First-principles data

1. Ni7Ag4 (C2/m): EAM (force field) lowest optical phonon at the zone centre (negative if imaginary) 53.42 cm⁻¹